Computed values

1. bixbyite indium oxide, vacant In site, Q = +1, S = 1, In site, CN 6, avg. d(In–O) = 2.19 Å, ~C1: r2SCAN on HSE06 geometries (remark: a lower, rearranged state exists; the state is in doubt) spin population summed over all In atoms -0.03 electrons, spin population summed over all O atoms 2.03 electrons